DFT results

When Si (Fd-3m) (under a constant hydrostatic pressure of 8 GPa, in tension along [111], other stresses relaxed, stress and strain counted from the hydrostatic state) is calculated with r²SCAN, the true stress at 1% tensile strain is 2.14 GPa, the true stress at 2.5% tensile strain is 5.29 GPa, the true stress at 5% tensile strain is 10.4 GPa, the true stress at 7.5% tensile strain is 15.3 GPa, the true stress at 10% tensile strain is 19.7 GPa and the true stress at 12.5% tensile strain is 23.6 GPa.

When Si-site N at a (001) planar stacking fault (SF) in titanium disilicide (TiSi₂) (Fddd, #70) (R = 1/4[110], b < a < c setting) is calculated with RPBE on r2SCAN geometries (remark: not checked against measurements; the reference site may not be converged; a lower structure may be missing), the segregation energy at the site closest to the fault plane (negative = bound) is -0.173 eV.

We ran transition-state theory on r2SCAN-D4//PBE0-D3(BJ) on the gas-phase reaction RuCpEt(CO)2 + H2O → RuEt(OH)(CO)2 + CpH (remark: not checked against measurements; the saddle lies below the separated products; the barrier from the reactants' complex may be much higher) and found that its common logarithm of the pseudo-unimolecular rate constant in s⁻¹ at 200 °C with the co-reactant at 100 Pa is -9.4, its common logarithm of the pseudo-unimolecular rate constant in s⁻¹ at 300 °C with the co-reactant at 100 Pa is -7.3 and its common logarithm of the pseudo-unimolecular rate constant in s⁻¹ at 400 °C with the co-reactant at 100 Pa is -5.9.

We ran PBEsol on nickel disilicide (NiSi₂) (Fm-3m, #225) (remark: not checked against measurements) and found that its ρ₀λ product (constant mean free path approximation) is 12.9 ×10⁻¹⁶ Ω m².

When the Ni + Te system (two neutral atoms in free space) (lowest-energy electronic solution found, vs. two non-interacting atoms) is calculated with scalar-relativistic r2SCAN (remark: not checked against measurements), the pair potential V(r) at r = 0.7 Å is 670.8 eV, the pair potential V(r) at r = 0.8 Å is 410.8 eV, the pair potential V(r) at r = 0.9 Å is 255.4 eV, the pair potential V(r) at r = 1 Å is 156.4 eV, the pair potential V(r) at r = 1.1 Å is 96.00 eV and the pair potential V(r) at r = 1.2 Å is 59.94 eV.

When the third intermediate in the aqueous cleavage of the Si-Sn bond of SiH3-SnH3 (a cluster model of SiGeSn) by F⁻ (3 further explicit waters, etchant at 1 mol/L, associative path; at this point: with the bond broken and a new group on the center) is calculated with B3LYP-D4/C-PCM, the distance between the central Si and the leaving Sn is 5.941 Å.

When the aqueous cleavage of the Si-O bond of Si(OH)2F-OSi(OH)3 (a cluster model of SiO2) by water (helped by acetic acid) (3 additional explicit water molecules, 1 M etchant, associative mechanism) is calculated with r2SCAN-D4/SMD//B3LYP-D4 (remark: this method missed its lab check), the Gibbs energy ΔG of the post-reactive complex relative to the reactants at infinite separation (25 °C) is 12.1 kJ mol⁻¹.

We ran PBE0-D3(BJ) on r2SCAN+rVV10 geometries on one Kr atom in sp²-bonded amorphous BN (most stable location in one simulation box, center-to-nearest-atom distance in undisturbed glass: 3.07 Å, shortest contact: Kr···B 3.14 Å) (remark: not checked against measurements; the glass is a bond-switching model) and found that its solution energy E_sol (gas-phase reference, negative = bound) is -0.20 eV.